Relaxed structures from a DFT study of an N vacancy near the interface of Si3N4 on GaN(1-100)

They can include metastable forms and reference structures, such as a clean host or a free molecule. Learned potentials proposed many of the starting structures, and made any amorphous part.

A periodic cell (Ga80H18N149Si50, charge -1), relaxed in r2SCAN:
297
Lattice="12.7344 0 0 0 10.3688 0 -0.7444 -0.0573 24.4299" pbc="T T T"
Ga 4.695 2.376 0.408
Ga 10.952 2.434 0.545
Ga 7.782 2.581 0.464
N 4.596 4.401 0.468
Ga 1.457 2.478 0.629
N 1.426 9.528 0.605
N 1.255 4.522 0.66
N 7.682 4.594 0.719
N 10.848 9.679 0.693
N 10.836 4.452 0.778
N 4.76 9.606 0.846
Ga 1.311 7.597 0.946
Ga 10.848 7.712 0.942
Ga 4.535 7.659 0.96
Ga 7.708 7.701 0.972
N 7.775 9.642 0.983
N 3.112 1.797 1.471
N 9.342 1.946 1.546
Ga 12.556 10.311 1.522
N 12.548 1.9 1.564
N 6.25 1.974 1.576
Ga 3.046 10.261 1.602
Ga 9.36 0.008 1.739
Ga 2.958 4.845 1.65
Ga 6.065 5.099 1.711
Ga 12.478 5.128 1.735
Ga 6.214 0.038 1.791
Ga 9.275 5.136 1.756
N 2.921 6.926 1.819
N 6.114 7.039 1.852
N 9.285 7.077 1.883
N 12.419 7.092 1.869
Ga 3.039 2.713 3.22
Ga 9.337 2.576 3.448
Ga 12.562 2.581 3.443
N 12.532 9.742 3.427
Ga 6.141 2.604 3.453
N 2.975 9.689 3.452
N 5.998 4.541 3.558
N 9.298 4.516 3.571
N 12.604 4.531 3.571
Ga 2.933 7.727 3.592
Ga 6.118 7.761 3.627
Ga 12.48 7.779 3.635
N 6.156 9.735 3.591
N 9.355 9.728 3.561
Ga 9.308 7.758 3.654
N 1.459 1.996 4.332
Ga 1.402 0.028 4.357
Ga 4.524 0.025 4.417
Ga 10.969 0.007 4.417
N 4.532 1.99 4.369
N 7.745 1.963 4.405
N 10.948 1.959 4.389
Ga 7.753 0.011 4.464
Ga 1.601 5.216 4.54
Ga 4.273 5.213 4.54
Ga 7.654 5.17 4.462
Ga 10.955 5.161 4.466
N 7.707 7.121 4.533
N 10.899 7.116 4.54
N 1.331 7.178 4.523
N 4.535 7.173 4.526
Ga 1.399 2.596 6.218
Ga 4.556 2.607 6.239
N 1.378 9.758 6.227
Ga 7.741 2.595 6.262
Ga 10.937 2.583 6.253
N 7.714 4.54 6.299
N 10.908 4.531 6.308
Ga 1.358 7.798 6.326
Ga 4.538 7.802 6.333
Ga 7.714 7.775 6.34
Ga 10.905 7.767 6.345
N 7.749 9.73 6.283
N 10.95 9.726 6.263
N 4.537 9.76 6.265
N 1.357 4.531 6.373
N 4.559 4.541 6.371
Ga -0.195 -0.001 7.182
Ga 2.949 0.021 7.179
Ga 6.143 0.018 7.158
Ga 9.351 -0.005 7.166
N -0.196 1.947 7.181
N 9.341 1.949 7.19
N 2.973 1.966 7.193
N 6.148 1.968 7.2
Ga 6.14 5.19 7.243
Ga 9.306 5.168 7.217
Ga 12.502 5.167 7.226
N 2.946 7.144 7.242
N 9.302 7.122 7.249
N 12.501 7.126 7.237
Ga 2.96 5.179 7.26
N 6.126 7.147 7.258
Ga -0.193 2.562 9.041
Ga 2.98 2.612 9.033
Ga 9.341 2.577 9.042
N -0.184 9.709 9.027
N 2.958 9.739 9.017
N 9.341 9.705 8.982
N 6.148 9.752 8.976
Ga 6.157 2.619 9.056
N -0.225 4.511 9.066
N 9.289 4.525 9.066
N 2.981 4.557 9.105
N 6.151 4.56 9.087
Ga 9.281 7.75 9.076
Ga -0.249 7.753 9.052
Ga 2.949 7.784 9.056
Ga 6.132 7.797 9.08
Ga 7.752 0.006 9.87
Ga 4.565 0.058 9.871
N 10.883 7.07 9.946
Ga 10.932 10.313 9.904
Ga 1.394 -0.021 9.992
N 1.415 1.932 9.993
N 10.944 1.897 9.966
N 4.554 2.015 10.011
N 7.758 1.967 9.994
Ga 10.899 5.116 9.96
Ga 1.367 5.156 9.98
Ga 4.579 5.199 10.032
Ga 7.712 5.178 10.05
N 1.345 7.116 9.955
N 7.693 7.129 10.046
N 4.534 7.151 9.991
N 7.754 9.704 11.64
N 4.614 9.799 11.646
N 10.944 9.604 11.688
Ga 1.455 2.542 11.833
Ga 10.971 2.474 11.82
N 10.893 4.416 11.764
N 1.4 4.487 11.803
Ga 10.828 7.662 11.763
Ga 1.292 7.753 11.755
Ga 4.487 7.841 11.785
Ga 7.796 2.615 11.854
Ga 4.566 2.691 11.87
N 4.609 4.638 11.899
N 7.659 4.567 11.914
Ga 7.65 7.779 11.897
N 1.431 9.709 11.858
Ga 6.223 0.068 12.548
N -0.309 6.978 12.638
Ga 9.356 10.162 12.618
N -0.1 1.861 12.747
N 6.173 1.988 12.652
Ga -0.242 4.974 12.716
N 2.853 7.119 12.708
Ga -0.233 10.26 12.745
Ga 3.136 -0.019 12.767
N 9.38 1.749 12.788
Ga 9.329 4.974 12.796
Ga 2.94 5.183 12.774
N 9.27 6.958 12.773
N 6.001 7.387 12.941
N 3.032 1.942 12.976
Ga 6.122 5.314 13.045
H 6.166 2.171 13.658
H 11.975 9.896 14.136
Si 2.671 7.998 14.232
N 3.841 9.185 14.152
N 8.968 9.216 14.209
Si -0.3 7.431 14.305
N 9.295 3.89 14.375
N -0.316 4.043 14.351
N 3.161 4.355 14.424
Si 9.28 7.558 14.449
Si 5.454 8.569 14.361
N 6.37 9.986 14.376
Si 9.579 2.2 14.509
Si -0.107 2.384 14.456
Si 2.91 2.667 14.645
N 1.057 8.457 14.623
N 6.023 5.003 14.992
N 10.882 7.529 14.977
N 11.165 1.78 15.125
Si 7.876 10.053 15.188
N 1.401 2.141 15.391
N 0.288 6.284 15.412
Si 4.479 4.422 15.522
N 8.427 6.332 15.495
H 11.167 0.862 15.554
N 8.58 1.241 15.629
N 2.881 7.146 15.683
N 4.277 2.649 15.796
Si -0.36 4.823 15.85
N 5.575 7.581 15.754
Si 9.179 4.689 15.858
Si 6.765 6.314 16.034
H 10.936 7.294 15.961
Si 1.279 7.435 16.09
H 7.328 3.519 16.458
N 10.777 4.853 16.513
N 7.693 9.049 16.545
Si 4.196 7.11 16.689
H 6.716 8.81 16.69
N 2.228 0.097 16.89
N 8.253 3.566 16.887
N 4.267 5.366 16.983
Si 1.618 1.743 17.135
H 1.591 4.852 17.108
N 0.646 4.497 17.23
Si 8.652 1.887 17.301
Si 4.428 2.228 17.461
N 0.794 8.005 17.564
H 9.909 9.765 17.572
Si 1.04 9.706 17.847
N 6.617 6.25 17.891
Si 8.537 9.463 17.949
N 12.046 9.937 17.932
N 4.788 0.583 18.015
N 2.853 2.504 18.131
Si 10.857 5.34 18.123
N 3.845 8.085 18.077
Si 3.432 9.828 18.096
N 5.628 3.276 18.226
Si 5.378 5.079 18.244
N 7.743 0.663 18.305
N 0.235 1.992 18.263
N 10.105 2.112 18.278
N 10.894 7.034 18.292
Si 12.079 8.2 18.459
Si 11.502 1.035 18.708
Si 0.371 3.694 18.722
H 2.336 6.179 18.841
Si 6.212 0.261 19.023
N 9.331 5.128 18.979
N 8.465 8.073 18.962
N 11.578 4.224 19.234
N 2.089 9.826 19.232
Si 6.865 7.496 19.276
Si 9.967 3.515 19.417
Si 9.538 6.836 19.397
Si 3.419 6.978 19.407
N 6.043 8.99 19.402
N 4.763 5.834 19.699
Si 5.807 2.754 19.9
Si 2.764 2.866 19.857
N 1.576 4.152 19.904
H 7.524 4.333 19.887
N -0.15 8.335 20.065
H 5.346 8.92 20.14
N 11.034 0.419 20.353
N 6.019 1.155 20.5
N 4.322 3.246 20.49
Si 1.484 8.896 20.509
N 6.972 3.818 20.577
N 2.82 7.801 20.808
N 9.451 2.818 20.931
N 2.119 1.789 20.996
H 12.049 3.381 20.971
N 9.987 6.876 21.012
N 6.896 7.197 20.997
Si 4.776 4.781 21.104
H 10.686 6.157 21.222
Si 11.87 9.472 21.161
H 6.984 6.234 21.284
H 2.78 1.129 21.384
Si 10.617 1.685 21.544
N -0.639 2.506 21.477
Si 1.74 4.952 21.463
N 0.695 9.741 21.79
Si 8.025 3.217 21.885
N 3.343 5.178 21.868
Si 0.933 2.285 22.126
Si 5.89 0.975 22.292
N 1.146 6.36 22.347
Si 9.792 7.807 22.398
Si 6.948 8.238 22.442
H 11.526 3.87 22.474
Si 2.608 7.419 22.506
N 10.988 9.038 22.539
N 1.189 3.882 22.642
N 8.521 9.012 22.639
N 5.747 9.547 22.649
N 5.589 4.847 22.661
N 11.427 4.82 22.84
N 7.112 2.082 22.903
N 8.444 4.581 22.874
N 2.681 9.15 23.096
N 10.142 1.307 23.187
N 4.432 1.2 23.283
Si 0.31 5.163 23.425
Si 4.073 5.257 23.419
Si 1.196 10.031 23.376
Si 9.841 10.007 23.389
N 0.932 1.333 23.521
Si 6.986 5.313 23.537
Si 4.19 9.863 23.528
Si 9.949 5.136 23.601
N 9.9 6.802 23.743
N 3.729 6.886 23.682
N 6.898 7.011 23.653
H 0.015 6.743 24.114
H 6.976 9.842 24.427

A periodic cell (Ga80H18N149Si50, charge +2, net moment 1 μB), relaxed in r2SCAN:
297
Lattice="12.7344 0 0 0 10.3688 0 -0.7444 -0.0573 24.4299" pbc="T T T"
H 7.711 9.909 0
Ga 4.693 2.412 0.441
Ga 7.79 2.585 0.449
Ga 10.939 2.438 0.523
N 4.566 4.456 0.52
N 1.432 9.606 0.626
Ga 1.456 2.519 0.66
N 1.289 4.562 0.7
N 7.69 4.6 0.707
N 10.845 9.688 0.698
N 10.83 4.456 0.759
Ga 1.269 7.69 0.915
Ga 10.831 7.726 0.933
Ga 4.562 7.754 0.936
N 4.729 9.692 0.863
Ga 7.718 7.713 0.968
N 7.768 9.649 0.986
N 9.34 1.947 1.544
Ga 2.962 5.149 1.453
Ga 12.537 10.332 1.519
N 12.543 1.918 1.558
N 3.095 1.958 1.612
N 6.252 1.986 1.579
Ga 3.03 10.344 1.643
Ga 9.356 0.01 1.739
Ga 6.108 5.127 1.686
Ga 9.277 5.133 1.742
Ga 12.438 5.147 1.693
Ga 6.222 0.05 1.798
N 2.913 7.056 1.769
N 6.102 7.059 1.842
N 9.283 7.07 1.883
N 12.416 7.1 1.851
Ga 9.338 2.549 3.442
Ga 12.517 2.534 3.43
Ga 6.186 2.562 3.449
N 12.531 9.72 3.427
Ga 3.03 2.579 3.451
N 6.102 4.502 3.511
N 12.506 4.489 3.516
N 2.975 9.693 3.474
N 9.301 4.49 3.552
Ga 2.935 7.734 3.575
Ga 6.127 7.744 3.621
Ga 9.308 7.749 3.649
Ga 12.47 7.763 3.618
N 6.16 9.707 3.593
N 9.355 9.71 3.557
N 4.586 1.943 4.411
N 7.758 1.928 4.41
N 10.939 1.925 4.392
N 1.412 1.955 4.365
Ga 4.526 5.136 4.446
Ga 4.548 10.345 4.442
Ga 10.96 10.344 4.426
Ga 1.379 10.35 4.379
Ga 10.899 5.142 4.467
Ga 1.326 5.151 4.455
Ga 7.712 5.151 4.467
N 1.355 7.088 4.484
N 4.508 7.081 4.492
N 7.706 7.097 4.529
N 10.903 7.093 4.534
Ga 7.762 10.347 4.473
Ga 1.386 2.549 6.246
N 1.374 9.701 6.223
Ga 10.932 2.548 6.258
Ga 4.571 2.558 6.273
Ga 7.748 2.557 6.268
N 1.381 4.503 6.268
N 4.539 4.509 6.274
N 7.717 4.504 6.29
N 10.911 4.497 6.296
Ga 1.361 7.744 6.313
Ga 4.534 7.744 6.322
Ga 7.719 7.744 6.341
Ga 10.903 7.737 6.345
N 4.541 9.7 6.266
N 7.751 9.696 6.286
N 10.952 9.693 6.264
N -0.198 1.913 7.186
N 2.972 1.925 7.187
N 6.155 1.93 7.209
N 9.344 1.915 7.193
Ga 9.308 5.133 7.223
Ga 12.504 5.134 7.207
Ga 2.963 5.153 7.219
Ga 6.139 5.153 7.222
N 2.945 7.102 7.224
N 6.121 7.104 7.239
N 9.304 7.085 7.242
N 12.508 7.087 7.219
Ga -0.198 10.328 7.189
Ga 2.949 10.34 7.178
Ga 6.149 10.344 7.164
Ga 9.354 10.331 7.171
Ga -0.192 2.529 9.048
Ga 9.344 2.542 9.047
Ga 2.98 2.575 9.036
N -0.212 4.48 9.034
Ga -0.244 7.721 9.044
Ga 2.947 7.75 9.048
N -0.181 9.676 9.026
N 2.957 9.704 9.009
N 6.15 9.712 8.977
N 9.347 9.67 8.982
Ga 6.161 2.579 9.065
N 2.981 4.523 9.055
N 6.139 4.522 9.055
N 9.291 4.489 9.062
Ga 9.285 7.717 9.068
Ga 6.126 7.758 9.068
Ga 4.563 0.024 9.864
Ga 10.907 5.087 9.946
N 10.886 7.04 9.936
N 1.346 7.088 9.948
Ga 7.759 10.338 9.86
Ga 10.936 10.285 9.904
N 1.416 1.905 9.992
N 7.759 1.93 9.999
N 10.947 1.869 9.969
N 4.554 1.981 10.009
Ga 1.375 5.129 9.964
Ga 7.706 5.137 10.033
Ga 4.574 5.163 10.014
N 4.53 7.114 9.976
N 7.691 7.089 10.028
Ga 1.397 10.322 9.991
N 7.765 9.662 11.636
N 4.614 9.764 11.638
Ga 10.827 7.643 11.748
Ga 1.293 7.737 11.748
N 10.947 9.583 11.694
Ga 1.46 2.529 11.832
Ga 10.982 2.458 11.82
N 10.902 4.4 11.753
N 1.404 4.475 11.786
Ga 4.477 7.807 11.768
Ga 7.793 2.584 11.855
Ga 4.56 2.662 11.871
N 7.654 4.533 11.899
N 4.606 4.609 11.881
Ga 7.639 7.732 11.867
N 1.434 9.692 11.854
Ga 6.223 0.039 12.507
N -0.321 6.976 12.641
Ga 9.361 10.159 12.586
N 6.171 1.951 12.655
Ga -0.235 4.972 12.71
N 2.85 7.107 12.707
Ga -0.218 10.267 12.744
N 9.384 1.727 12.794
N -0.095 1.867 12.752
Ga 9.328 4.93 12.778
Ga 2.942 5.167 12.766
N 9.269 6.923 12.773
Ga 3.14 10.329 12.765
N 5.999 7.347 12.923
N 3.034 1.919 12.975
Ga 6.117 5.27 13.039
H 6.162 2.137 13.661
H 11.98 9.929 14.134
Si 2.674 7.989 14.234
N 3.872 9.16 14.152
N 8.9 9.176 14.199
Si -0.312 7.502 14.281
Si 5.464 8.489 14.331
N 6.446 9.889 14.32
N 9.289 3.873 14.372
N -0.298 4.066 14.353
N 3.166 4.342 14.413
Si 9.242 7.477 14.438
Si 9.592 2.189 14.512
Si -0.096 2.401 14.462
Si 2.913 2.655 14.645
N 1.065 8.478 14.615
N 10.846 7.755 14.942
N 6.024 4.978 14.987
N 11.175 1.794 15.13
Si 7.87 10.068 15.251
N 1.402 2.151 15.392
N 0.17 6.359 15.429
Si 4.476 4.408 15.52
N 8.418 6.31 15.494
H 11.196 0.899 15.605
N 8.606 1.218 15.646
N 2.846 7.118 15.68
N 5.57 7.554 15.75
N 4.28 2.638 15.795
Si -0.383 4.849 15.848
Si 9.172 4.661 15.864
Si 6.748 6.279 16.043
H 10.905 7.795 15.959
Si 1.249 7.452 16.093
H 7.31 3.499 16.464
N 10.759 4.853 16.512
N 7.686 9.055 16.58
Si 4.173 7.1 16.684
H 6.727 8.734 16.686
N 2.226 0.108 16.885
N 8.239 3.548 16.884
N 4.261 5.36 16.979
Si 1.619 1.756 17.137
H 1.591 4.874 17.086
N 0.64 4.539 17.218
Si 8.653 1.887 17.335
Si 4.426 2.233 17.465
N 0.791 8.024 17.573
H 9.898 9.768 17.609
Si 1.037 9.726 17.848
N 6.616 6.242 17.887
N 12.042 9.955 17.937
N 4.787 0.591 18.016
Si 8.526 9.469 17.993
N 2.851 2.521 18.131
Si 10.851 5.361 18.119
N 3.836 8.094 18.062
Si 3.429 9.84 18.09
N 5.624 3.282 18.231
Si 5.371 5.082 18.245
N 7.737 0.671 18.328
N 0.235 2.019 18.258
N 10.105 2.126 18.286
N 10.889 7.056 18.296
Si 12.08 8.217 18.48
Si 11.508 1.057 18.711
Si 0.372 3.724 18.709
H 2.331 6.196 18.865
Si 6.196 0.268 19.038
N 9.326 5.14 18.975
N 8.444 8.071 18.98
N 11.579 4.244 19.232
N 2.09 9.855 19.231
Si 6.841 7.495 19.289
Si 9.971 3.537 19.421
Si 9.532 6.846 19.4
Si 3.42 7.005 19.408
N 6.025 8.996 19.418
N 4.773 5.864 19.697
Si 5.797 2.772 19.905
Si 2.761 2.89 19.853
N 1.571 4.174 19.906
H 7.513 4.351 19.889
N -0.144 8.367 20.084
H 5.319 8.928 20.149
N 11.047 0.458 20.362
N 6.003 1.174 20.511
N 4.315 3.279 20.495
Si 1.488 8.938 20.516
N 6.962 3.84 20.584
N 2.831 7.846 20.809
N 9.462 2.841 20.939
N 2.12 1.816 20.999
H 12.087 3.351 20.957
N 9.985 6.889 21.014
N 6.88 7.21 21.015
Si 4.787 4.809 21.103
H 10.707 6.19 21.213
Si 11.874 9.508 21.172
H 7.065 6.258 21.298
H 2.778 1.141 21.364
Si 1.75 4.985 21.45
Si 10.626 1.711 21.558
N -0.626 2.533 21.556
N 0.698 9.791 21.805
Si 8.029 3.235 21.878
N 3.352 5.238 21.862
Si 0.969 2.32 22.153
Si 5.888 1.008 22.297
N 1.149 6.396 22.339
Si 9.788 7.827 22.393
Si 6.936 8.262 22.446
H 11.562 3.884 22.482
Si 2.617 7.447 22.494
N 10.985 9.059 22.542
N 8.514 9.029 22.648
N 1.226 3.924 22.661
N 5.578 4.843 22.687
N 5.738 9.582 22.672
N 7.12 2.101 22.906
N 8.444 4.604 22.863
N 11.447 4.833 22.867
N 2.687 9.175 23.112
N 10.145 1.322 23.199
N 4.427 1.254 23.304
Si 0.323 5.202 23.403
Si 4.074 5.294 23.416
Si 9.833 10.021 23.388
Si 1.218 10.076 23.382
Si 6.989 5.331 23.529
Si 4.182 9.919 23.529
N 1.037 1.388 23.569
Si 9.948 5.155 23.583
N 9.898 6.818 23.738
N 3.715 6.912 23.699
N 6.887 7.028 23.657
H 0.036 6.798 24.094

A periodic cell (Ga80H18N149Si50, charge +3), relaxed in r2SCAN:
297
Lattice="12.7344 0 0 0 10.3688 0 -0.7444 -0.0573 24.4299" pbc="T T T"
H 7.716 9.913 -0.001
Ga 4.698 2.411 0.452
Ga 10.939 2.441 0.536
Ga 7.792 2.584 0.459
N 4.56 4.454 0.534
N 1.429 9.599 0.617
Ga 1.454 2.516 0.673
N 1.295 4.558 0.697
N 7.691 4.601 0.707
N 10.845 9.689 0.695
N 10.832 4.458 0.755
Ga 1.271 7.684 0.924
Ga 4.565 7.742 0.93
Ga 10.828 7.728 0.938
N 4.734 9.685 0.858
Ga 7.718 7.715 0.97
N 7.771 9.65 0.983
N 9.341 1.947 1.545
Ga 2.959 5.119 1.533
Ga 12.534 10.33 1.526
N 3.096 1.946 1.605
N 12.543 1.916 1.559
N 6.254 1.983 1.58
Ga 3.035 10.336 1.647
Ga 9.355 0.011 1.744
Ga 6.112 5.125 1.693
Ga 9.278 5.134 1.748
Ga 12.438 5.143 1.697
Ga 6.225 0.047 1.802
N 2.915 7.051 1.76
N 6.104 7.057 1.837
N 12.416 7.099 1.848
N 9.282 7.071 1.882
Ga 9.338 2.549 3.449
Ga 12.516 2.533 3.438
Ga 3.031 2.571 3.444
N 12.531 9.721 3.425
Ga 6.189 2.561 3.454
N 6.111 4.501 3.511
N 12.5 4.488 3.513
N 2.976 9.692 3.472
N 9.302 4.49 3.551
Ga 2.937 7.735 3.572
Ga 6.13 7.747 3.62
Ga 12.468 7.766 3.619
N 6.16 9.709 3.592
N 9.355 9.711 3.556
Ga 9.308 7.751 3.652
N 4.585 1.946 4.407
N 7.759 1.928 4.411
N 10.939 1.925 4.392
N 1.414 1.957 4.361
Ga 4.549 10.347 4.445
Ga 10.959 10.345 4.431
Ga 1.379 10.351 4.381
Ga 4.556 5.149 4.457
Ga 10.895 5.144 4.472
Ga 1.301 5.162 4.464
Ga 7.718 5.153 4.473
N 1.355 7.092 4.479
N 4.511 7.086 4.488
N 7.706 7.099 4.527
N 10.903 7.095 4.532
Ga 7.763 10.348 4.478
Ga 1.387 2.55 6.247
N 1.374 9.704 6.221
Ga 10.932 2.549 6.262
Ga 4.571 2.559 6.274
Ga 7.748 2.559 6.272
N 1.382 4.505 6.263
N 4.538 4.511 6.271
N 7.717 4.506 6.291
N 10.91 4.499 6.296
Ga 1.361 7.748 6.315
Ga 4.535 7.749 6.326
Ga 7.718 7.746 6.344
Ga 10.902 7.739 6.347
N 4.541 9.703 6.265
N 7.75 9.697 6.287
N 10.951 9.694 6.264
N -0.197 1.915 7.183
N 2.973 1.928 7.185
N 6.154 1.932 7.208
N 9.344 1.917 7.193
Ga 9.308 5.136 7.228
Ga 12.503 5.137 7.21
Ga 2.963 5.157 7.218
Ga 6.141 5.157 7.227
N 2.945 7.105 7.221
N 6.12 7.107 7.24
N 9.303 7.087 7.242
N 12.509 7.088 7.217
Ga -0.198 10.33 7.19
Ga 2.948 10.343 7.18
Ga 6.149 10.347 7.168
Ga 9.352 10.333 7.174
Ga -0.192 2.53 9.048
Ga 9.343 2.545 9.048
Ga 2.98 2.577 9.036
N -0.211 4.481 9.033
Ga -0.245 7.724 9.043
Ga 2.947 7.753 9.048
N -0.183 9.678 9.025
N 2.956 9.706 9.008
N 6.149 9.716 8.979
N 9.344 9.672 8.983
Ga 6.16 2.582 9.066
N 2.981 4.526 9.052
N 6.138 4.525 9.057
N 9.29 4.492 9.063
Ga 9.283 7.72 9.072
Ga 6.126 7.762 9.072
Ga 4.561 0.027 9.867
Ga 10.906 5.09 9.945
N 10.887 7.042 9.935
N 1.347 7.089 9.945
Ga 7.758 10.342 9.866
Ga 10.934 10.287 9.903
N 1.416 1.906 9.989
N 7.758 1.934 9.998
N 10.946 1.871 9.966
N 4.553 1.984 10.008
Ga 1.376 5.13 9.961
Ga 7.705 5.144 10.034
Ga 4.573 5.167 10.013
N 4.529 7.118 9.977
N 7.69 7.095 10.033
Ga 1.396 10.322 9.99
N 7.76 9.672 11.643
N 4.609 9.768 11.642
Ga 10.828 7.647 11.747
Ga 1.293 7.738 11.743
N 10.944 9.586 11.691
Ga 1.458 2.528 11.828
Ga 10.978 2.46 11.816
N 10.9 4.402 11.752
N 1.403 4.474 11.785
Ga 4.478 7.811 11.769
Ga 7.792 2.59 11.853
Ga 4.561 2.667 11.867
N 7.654 4.541 11.901
N 4.605 4.614 11.883
Ga 7.64 7.744 11.875
N 1.431 9.692 11.855
Ga 6.217 0.047 12.515
N -0.317 6.976 12.639
Ga 9.36 10.157 12.599
N -0.098 1.862 12.748
N 6.17 1.96 12.654
Ga -0.236 4.973 12.701
N 2.848 7.108 12.709
Ga -0.226 10.262 12.738
N 9.382 1.734 12.793
Ga 9.328 4.945 12.773
Ga 2.94 5.169 12.763
N 9.27 6.934 12.775
Ga 3.134 10.332 12.763
N 5.996 7.357 12.932
N 3.033 1.924 12.974
Ga 6.117 5.278 13.034
H 6.16 2.146 13.659
H 11.977 9.914 14.131
Si 2.669 7.988 14.232
N 3.858 9.165 14.157
N 8.913 9.189 14.206
N -0.301 4.059 14.347
Si -0.307 7.488 14.282
Si 5.456 8.505 14.335
N 6.407 9.919 14.338
N 9.292 3.885 14.372
N 3.163 4.347 14.416
Si 9.255 7.508 14.438
Si 9.592 2.199 14.503
Si -0.1 2.393 14.452
Si 2.914 2.658 14.635
N 1.062 8.475 14.627
N 6.024 4.984 14.992
N 10.864 7.681 14.964
N 11.172 1.796 15.132
Si 7.863 10.065 15.22
N 1.402 2.147 15.387
N 0.202 6.339 15.423
Si 4.475 4.412 15.519
N 8.42 6.328 15.504
H 11.185 0.878 15.563
N 8.597 1.228 15.64
N 2.852 7.121 15.685
N 4.283 2.64 15.791
Si -0.38 4.84 15.839
N 5.572 7.564 15.758
Si 9.177 4.684 15.855
Si 6.749 6.285 16.035
H 10.921 7.662 15.98
Si 1.255 7.451 16.094
H 7.315 3.503 16.445
N 10.764 4.853 16.512
N 7.671 9.079 16.577
Si 4.179 7.1 16.685
H 6.718 8.737 16.675
N 2.229 0.103 16.889
N 8.239 3.553 16.878
N 4.26 5.36 16.987
Si 1.619 1.752 17.118
H 1.59 4.868 17.081
N 0.64 4.532 17.214
Si 8.652 1.884 17.317
Si 4.43 2.231 17.454
N 0.794 8.016 17.58
H 9.904 9.767 17.596
Si 1.04 9.718 17.848
N 6.611 6.246 17.898
N 12.046 9.947 17.948
N 4.79 0.592 18.017
Si 8.532 9.468 17.978
N 2.851 2.517 18.119
Si 10.855 5.355 18.115
N 3.842 8.091 18.072
Si 3.435 9.839 18.09
N 5.628 3.282 18.233
N 7.741 0.672 18.321
N 0.235 2.013 18.255
N 10.099 2.118 18.288
Si 5.368 5.085 18.251
N 10.894 7.048 18.304
Si 12.084 8.21 18.483
Si 11.51 1.055 18.701
Si 0.365 3.718 18.694
H 2.328 6.199 18.872
Si 6.2 0.265 19.031
N 9.324 5.134 18.969
N 8.448 8.073 18.97
N 11.577 4.235 19.235
N 2.095 9.849 19.234
Si 6.845 7.495 19.278
Si 9.965 3.532 19.418
Si 9.531 6.843 19.397
Si 3.427 7.003 19.412
N 6.025 8.993 19.409
N 4.761 5.851 19.717
Si 2.764 2.889 19.827
Si 5.81 2.759 19.898
N 1.57 4.173 19.891
H 7.499 4.366 19.903
N -0.143 8.359 20.093
H 5.341 8.929 20.161
N 11.062 0.471 20.369
N 6.021 1.167 20.509
N 4.316 3.261 20.476
Si 1.489 8.934 20.516
N 6.952 3.843 20.592
N 2.829 7.83 20.819
N 9.46 2.843 20.941
H -0.627 3.323 20.914
N 2.144 1.822 21.004
N 9.978 6.885 21.012
N 6.886 7.215 21.007
Si 4.794 4.783 21.113
H 10.698 6.185 21.215
Si 11.878 9.504 21.177
H 7.019 6.258 21.298
H 2.834 1.19 21.396
Si 1.735 4.984 21.431
N -0.61 2.511 21.523
Si 10.614 1.712 21.566
N 0.703 9.798 21.805
Si 8.024 3.236 21.885
N 3.336 5.121 21.889
Si 0.973 2.303 22.151
Si 5.894 1.007 22.299
H 11.548 3.925 22.448
N 1.187 6.388 22.357
Si 9.781 7.827 22.39
Si 6.939 8.267 22.443
Si 2.619 7.489 22.513
N 10.984 9.055 22.538
N 1.158 3.926 22.622
N 8.515 9.036 22.639
N 5.574 4.847 22.694
N 5.738 9.584 22.668
N 7.122 2.102 22.908
N 8.441 4.607 22.86
N 11.438 4.855 22.854
N 2.688 9.189 23.111
N 10.151 1.324 23.2
N 4.428 1.258 23.297
Si 0.312 5.217 23.428
Si 4.066 5.275 23.434
Si 9.834 10.022 23.392
Si 1.215 10.081 23.39
Si 6.99 5.331 23.535
Si 4.191 9.926 23.534
N 1.04 1.393 23.57
Si 9.94 5.16 23.586
N 9.888 6.823 23.739
N 3.723 6.906 23.675
N 6.889 7.03 23.651
H 0.002 6.771 24.101
